## tetragonal Au2Ge2Sr (P4/nmm, No. 129), (110)-oriented surface, 6.7-Å-thick slab
r2SCAN results
specific surface energy: 0.85 J/m2

## L12 Ag3In, Pt_In, 1 in every 8 substituted
MACE-MPA-0 (machine-learned potential) results
ΔE_sub: 0.19 eV

## tetragonal CaGaSiZn2 (I-4m2, No. 119), (100)-oriented surface, 8.0-Å-thick slab
mBEEF results
remark: doubtful
DOS within ~0.2 eV of EF: 0.279 states/eV per atom

## Cd4Se3Te (P3m1), P substituting for Se (site 1 of 6), 1 in 18
r2SCAN results
a-axis lattice constant: 4.394 Å
c lattice constant: 28.90 Å
avg. dopant–NN distance (4 neighbors): 2.516 Å
ΔV/V (per-atom volumes): -0.600 %